{"compound": "alpha-cristobalite SiO₂ (101) surface, single silanol coverage 4.9 /nm²", "system": "reaction O-TaCl4* + H2O → O-TaCl3(OH)* + HCl (co-reactant's ligand exchange; following O-H* + TaCl5 → O-TaCl4* + HCl; the grafted Ta is bonded to one O and one OH of the surface), surface cell area 1.63 nm²", "method": "HSE06-D3(BJ)//r2SCAN+rVV10", "remark": "not checked against measurements", "reactant adsorption energy (negative if bound) [eV]": -1.23, "E_rxn (separated products vs. separated reactants) [eV]": 0.03, "reaction energy at the most stable site found, from separated reactants to separated products [eV]": -0.11, "reaction energy from separated reactants to adsorbed products, before desorption [eV]": -0.41, "desorption energy of the volatile product [eV]": 0.44}
{"compound": "ZnInGaO₄", "space_group": "R3m, #160", "system": "Mg at the In position", "method": "DD-RSH-CAM", "d_NN(Mg–O) at q = +1 [Å]": 2.01, "displacement of Mg from the lattice site in charge state +1 [Å]": 0.23, "d_NN(Mg–O) at q = 0 [Å]": 1.99, "displacement of Mg from the lattice site in charge state 0 [Å]": 0.28, "d_NN(Mg–O) at q = -1 [Å]": 2.17, "displacement of Mg from the lattice site in charge state -1 [Å]": 0.00}
{"compound": "initially bare m-HfO₂(-111) after adsorption of 6.9 HF/nm²", "system": "removal of one surface atom as HfF4(g), surface unit cell of 1.31 nm²", "method": "rev-vdW-DF2//r2SCAN+rVV10", "remark": "not checked against measurements; a rebuilt layer, which a real surface needn't reach; an upper bound", "energy required for removal at the least strongly held site found, any ligands being taken from the surface [eV]": 5.82}
{"compound": "(2×2)-O/Ru(0001) (0.25 ML, hcp hollow)", "system": "C atom (in C5O5W; bonded to O and W, and to 3 Ru of the surface; one of 2 alike) of reacted W(CO)6 (split into C5O5W (on Ru) and CO (on Ru)), adsorbed at a surface density of 0.99 × 10¹⁴ per cm²", "method": "r2SCAN ΔSCF on r2SCAN+rVV10 geometries", "remark": "its lab check passed, but had no case like this; other products may be lower", "binding energy E_b of the carbon 1s level with respect to the Fermi energy after calibration to one experimental line [eV]": 285.38}
{"compound": "SiH4 adsorbed on Mo(111)", "method": "r2SCAN+rVV10//rev-vdW-DF2", "remark": "the same calculation in rev-vdW-DF2 missed its lab check; some starts fell apart, so it may be short-lived", "adsorbate binding energy (negative = attractive) [eV]": -1.58}
{"compound": "2×1 Si(001) surface (clean except at the reaction site)", "system": "band of the bend of GeH bonded to three Si (2 modes per cell) at the reacting site before the step Cl* + H* → HCl(g) (at the two atoms of one dimer (Si-Cl and Ge-H)), 2.4 nm² supercell", "method": "rev-vdW-DF2", "remark": "not checked against measurements", "infrared band strength per cell for out-of-plane polarisation [km/mol]": 4.6}
{"compound": "vertical heterostructure of MoSe₂, WSe₂ and MoSe₂ monolayers stacked AbA CaC AbA from the bottom up", "system": "registry given bottom first, anions in caps, strained to a shared lattice constant a", "method": "HSE06 on r2SCAN+rVV10 geometries", "remark": "not checked against measurements", "valence-band maximum (VBM) at Γ vs. vacuum above the slab [eV]": -5.405, "VBM weight on layer 1 from the bottom [%]": 18, "VBM weight on layer 2 from the bottom [%]": 64, "VBM weight on layer 3 from the bottom [%]": 18, "energy of the conduction band bottom at K with the top-side vacuum level set to zero [eV]": -3.816, "CBM weight on layer 1 from the bottom [%]": 50}